Calculated properties

We ran LAK on r2SCAN geometries on an O atom (of a hydroxyl; neighbours Zn at 1.99 Å (which has 4 O), Zn at 2.00 Å (4 O), In at 2.32 Å (4 O); H at 0.972 Å; 0.97 Å from the defect) at interstitial H (charge -1; as a hydroxyl; nearest metals Zn at 2.3 Å, Zn at 2.5 Å, Zn at 2.6 Å, In at 2.7 Å and Ga at 3.3 Å) in amorphous InGaZnO4 (remark: such values missed their lab check; a learned potential made the glass; it may ionize in a larger cell; metals trap two of the electrons, and in HSE06 such forms are almost never as stable as charge +1) and found that its electric quadrupole coupling constant C_Q of the O-17 nucleus is -6.61 MHz and its EFG asymmetry parameter η is 0.47.